Task: estimate the r²SCAN+rVV10 result for H-covered amorphous InGaZnO4 (12.0 H/nm², initially bare) (1.16 nm² slab cell) (remark: a rebuilt layer, which a real surface needn't reach; one patch of a glass that a learned potential made).
Answer: mean Bader charge before the modification, lifted surface Ga bonded to 1 H of the added atoms 1.96 e, ⟨q_Bader⟩ after modification, lifted surface Ga bonded to 1 added H 1.70 e, d_avg of uncleaved gallium–oxygen back bonds before the surface is modified (surface Ga subsequently raised and coordinated by 1 added H) 1.837 Å and mean bond length after surface treatment for the retained back bonds to oxygen of a lifted surface gallium atom binding 1 added H 1.882 Å

Q: What does r²SCAN+rVV10 give for a rearranged form of bare monoclinic HfO2(001), after adsorbing 5.7 HCl per nm² (1.05 nm² cell) (remark: a rebuilt layer, which a real surface needn't reach)?
A: The mean net atomic charge (Bader) before modification, surface O that gains 1 added H neighbours is -1.27 e, the average Bader charge on surface O atoms with 1 added H, after surface modification is -1.30 e, the mean interatomic distance, prior to modification, along the O–Hf back bonds that stay intact, for surface O binding 1 added H is 1.955 Å and the mean bond distance from surface O carrying 1 added H to its back-bonded Hf neighbours, intact bonds, after modification is 2.097 Å.

Task: estimate the r²SCAN+rVV10 result for 5.8 HF/nm² adsorbed on fluorinated α-Al2O3(0001) with an initial bridging-F coverage of 15.3 nm⁻² (1.37 nm² slab cell) (remark: a rebuilt layer, which a real surface needn't reach).
Answer: mean net atomic charge (Bader) before modification, surface O that gains 1 added H neighbours -1.72 e, average Bader charge on surface O atoms with 1 added H, after surface modification -1.53 e, mean interatomic distance, prior to modification, along the O–Al back bonds that stay intact, for surface O binding 1 added H 1.920 Å and mean bond distance from surface O carrying 1 added H to its back-bonded Al neighbours, intact bonds, after modification 1.893 Å

Q: What does r²SCAN+rVV10 give for a rearranged form of fluorinated β-Ga2O3(010), with terminal F and bridging F, after adsorbing 0.7 HF per nm² (1.37 nm² cell) (remark: a rebuilt layer, which a real surface needn't reach)?
A: The mean net atomic charge (Bader) before modification, surface O that gains 1 added H neighbours is -1.32 e, the average Bader charge on surface O atoms with 1 added H, after surface modification is -1.29 e, the mean interatomic distance, prior to modification, along the O–Ga back bonds that stay intact, for surface O binding 1 added H is 1.873 Å and the mean bond distance from surface O carrying 1 added H to its back-bonded Ga neighbours, intact bonds, after modification is 1.904 Å.

Task: estimate the r²SCAN+rVV10 result for the initially clean wurtzite ZnO(10-10) surface after adsorption of 4.5 HF molecules per nm² (1.34 nm² slab cell) (remark: a rebuilt layer, which a real surface needn't reach).
Answer: mean net atomic charge (Bader) before modification, surface Zn that gains 1 added F neighbours 1.27 e, average Bader charge on surface Zn atoms with 1 added F, after surface modification 1.33 e, mean interatomic distance, prior to modification, along the Zn–O back bonds that stay intact, for surface Zn binding 1 added F 1.932 Å and mean bond distance from surface Zn carrying 1 added F to its back-bonded O neighbours, intact bonds, after modification 1.953 Å

Task: estimate the r²SCAN+rVV10 result for copper (110) surface, bare before adsorption, with 1.4 × 10¹⁴ Br atoms/cm² adsorbed (0.72 nm² slab cell).
Answer: mean net atomic charge (Bader) before modification, surface Cu that gains 1 added Br neighbours 0.00 e, average Bader charge on surface Cu atoms with 1 added Br, after surface modification 0.17 e, pre-modification average Cu–Cu back-bond distance (bonds that remain unbroken) at surface Cu sites that bind 1 added Br 2.474 Å and average length of the unbroken Cu–Cu back bonds after surface modification, for surface Cu atoms with 1 added Br attached 2.514 Å

Task: estimate the r²SCAN+rVV10 result for aluminum (110) surface, bare before adsorption, with 17.8 × 10¹⁴ S atoms/cm² adsorbed (0.90 nm² slab cell) (remark: a rebuilt layer, which a real surface needn't reach).
Answer: mean Bader charge before the modification, lifted surface Al bonded to 4 S of the added atoms 0.03 e, ⟨q_Bader⟩ after modification, lifted surface Al bonded to 4 added S 2.36 e, mean interatomic distance r(Al–Al) in the intact back bonds before the surface is modified, for a lifted surface Al that goes on to bind 4 added S 2.798 Å and post-modification mean bond distance of intact back bonds to Al for lifted surface Al coordinated by 4 added S 3.414 Å

Q: What does r²SCAN+rVV10 give for Br-covered Si(100) at 10.2 Br atoms/nm², starting from the clean p(2×2) buckled-dimer surface (1.18 nm² slab cell) (remark: a rebuilt layer, which a real surface needn't reach)?
A: The mean Bader charge before the modification, lifted surface Si bonded to 3 Br of the added atoms is -0.36 e and the ⟨q_Bader⟩ after modification, lifted surface Si bonded to 3 added Br is 1.95 e.

Task: estimate the r²SCAN+rVV10 result for α-quartz SiO2(0001) after exchange of 2.8 O/nm² for Cl at a Cl:O ratio of 2:1, starting from the bare siloxane termination (1.44 nm² slab cell) (remark: a rebuilt layer, which a real surface needn't reach).
Answer: mean Bader charge before the modification, lifted surface Si bonded to 2 Cl of the added atoms 3.35 e, ⟨q_Bader⟩ after modification, lifted surface Si bonded to 2 added Cl 3.22 e, d_avg of uncleaved silicon–oxygen back bonds before the surface is modified (surface Si subsequently raised and coordinated by 2 added Cl) 1.610 Å and mean bond length after surface treatment for the retained back bonds to oxygen of a lifted surface silicon atom binding 2 added Cl 1.611 Å

Q: What does r²SCAN+rVV10 give for the (111) surface of cubic bixbyite In2O3, initially clean, following adsorption of 5.1 HF nm⁻² (1.78 nm² slab cell) (remark: a rebuilt layer, which a real surface needn't reach)?
A: The mean net atomic charge (Bader) before modification, surface O that gains 1 added H neighbours is -1.24 e, the average Bader charge on surface O atoms with 1 added H, after surface modification is -1.26 e, the mean interatomic distance, prior to modification, along the O–In back bonds that stay intact, for surface O binding 1 added H is 2.133 Å and the mean bond distance from surface O carrying 1 added H to its back-bonded In neighbours, intact bonds, after modification is 2.265 Å.

Task: estimate the r²SCAN+rVV10 result for rearranged fluorinated m-ZrO2(-111) with surface F, after HF adsorption to a coverage of 3.0 nm⁻² (1.33 nm² slab cell) (remark: a rebuilt layer, which a real surface needn't reach).
Answer: mean net atomic charge (Bader) before modification, surface Zr that gains 1 added F neighbours 2.75 e, average Bader charge on surface Zr atoms with 1 added F, after surface modification 2.79 e, average intact back-bond distance to F and O prior to modification, for surface Zr subsequently coordinated by 1 added F 2.167 Å and bond distance averaged over the intact back bonds from surface Zr carrying 1 added F to its F and O neighbors, after modification 2.188 Å

Q: What does r²SCAN+rVV10 give for the (0001) surface of β-Si3N4 carrying 6.0 fluorine atoms and 6.0 NH groups per nm², following HF adsorption to a coverage of 4.0 nm⁻² (1.50 nm² slab cell) (remark: a rebuilt layer, which a real surface needn't reach)?
A: The mean Bader charge before the modification, lifted surface Si bonded to 1 F of the added atoms is 3.27 e, the ⟨q_Bader⟩ after modification, lifted surface Si bonded to 1 added F is 3.30 e, the d_avg of uncleaved silicon–nitrogen back bonds before the surface is modified (surface Si subsequently raised and coordinated by 1 added F) is 1.704 Å and the mean bond length after surface treatment for the retained back bonds to nitrogen of a lifted surface silicon atom binding 1 added F is 1.703 Å.